## hexagonal Al1 Pt1 Ti1 (space group P6_3/mmc), neutral Al-on-Ti antisite (Al_Ti), 36-atom supercell, referenced to the pure elements
r2SCAN results
formation energy: 0.48 eV

## A15 Mo3Ge (space group Pm-3n), neutral Ge vacancy, 32-atom cell
SCAN results
density of states within about 0.4 eV of the Fermi level: 0.463 states/eV per atom

## orthorhombic Ni5 Pt3 (space group Cmmm), neutral Pt monovacancy (V_Pt) (next to 10 Ni and 2 Pt), 32-site supercell
r2SCAN+rVV10 results
density of states within about 0.4 eV of the Fermi level: 0.996 states/eV per atom
spin polarisation near the Fermi level: -62.59 %
net spin moment of the cell: 21.54 μB
largest spin moment on one atom: 0.985 μB

## rhombohedral Ge1 In1 Te1 (space group R-3m), Sn substituting for In (Sn_In), 1/8 substitution
MACE-MPA-0+D3(BJ) (machine-learned potential) results
substitution energy: 0.29 eV

## CoAl3 (space group P42/mnm), neutral Al-on-Co antisite, 32-atom cell, Al-rich
rMS-RPBEl results
remark: doubtful: it includes the strain energy of another functional's geometry
formation energy: 1.99 eV

## monoclinic Cr1 Ru5 (010) (space group Cm), t_film = 5.3 Å
PBEsol results
density of states within about 0.2 eV of the Fermi level: 1.370 states/eV per atom

## δ-AuSn (space group P6_3/mmc)
HSE03 results
density of states within about 0.4 eV of the Fermi level: 0.301 states/eV per atom

## triclinic Mg4 S1 Se3 Te1 Zn1 (space group P1)
PBEsol results
formation energy: -1.04 eV per atom